Computed values

formula & symmetry & functional & density of states within about 0.4 eV of the Fermi level [states/eV per atom] \\
\hline
TaAs (tantalum arsenide) & Pnma & HSE & 0.304 \\